DFT results

ferric titanate in Cmc2_1 / HSE / theoretical band gap E_g 3.7 eV; vs experimental value: Fe2TiO5 (pseudobrookite, Cmcm): band gap = 2.3 eV (single crystal, approximate value)
Na2NpTi2S6 in C2/m / HSE / theoretical band gap E_g 1.3 eV
AcSI in R-3m / HSE / theoretical band gap E_g 4.0 eV
Mg2MoO4 in P4_122 / HSE / theoretical band gap E_g 1.9 eV
Tl2InTaCl8 in P2/m / HSE / theoretical band gap E_g 1.4 eV
K2(PF6)Br in C2/m / r²SCAN / theoretical band gap E_g 5.3 eV
LiTl2AlCl6 in Fm-3m / r²SCAN / theoretical band gap E_g 4.7 eV
CsGaCl3 in P-1 / HSE / theoretical band gap E_g 5.0 eV
Sr2GaIrO6 in P2_1/c / r²SCAN / theoretical band gap E_g 0.1 eV
Li2YNpTe4 in P2/m / HSE / theoretical band gap E_g 1.3 eV
CsCuRhCl6 in C2 / HSE / theoretical band gap E_g 2.4 eV
BaBi(BF4)F6 in Pnma / r²SCAN / theoretical band gap E_g 3.5 eV
LiSr4Rh3H12 in Im-3m / HSE / theoretical band gap E_g 0.0 eV
Ra2CaTe3 in P-3m1 / HSE / theoretical band gap E_g 2.3 eV
Na3PtPu3S8 in R-3m / r²SCAN / theoretical band gap E_g 0.2 eV
Ba2SrF8 in C2/m / HSE / theoretical band gap E_g 3.0 eV
ZrZnSi in P-6m2 / r²SCAN / theoretical band gap E_g 0.0 eV
K2AgPu2S6 in C2/m / HSE / theoretical band gap E_g 0.7 eV
K2MnHf2Se6 in C2/m / HSE / theoretical band gap E_g 2.0 eV
Al2AmCmO6 in Imm2 / HSE / theoretical band gap E_g 2.8 eV
EuRh3C in Pm-3m / r²SCAN / theoretical band gap E_g 0.0 eV
C3H4N4 in P2_1/c / r2SCAN+rVV10 / theoretical band gap E_g 2.4 eV
TaMn3 in R-3m / r²SCAN / theoretical band gap E_g 0.0 eV
LiMgVF6 in P4_2nm / HSE / theoretical band gap E_g 3.7 eV